Simulation summary

DFT-r2SCAN predicts that Hf4O5N2 (I4cm) has a magnetization M of 0.00 μ_B/atom.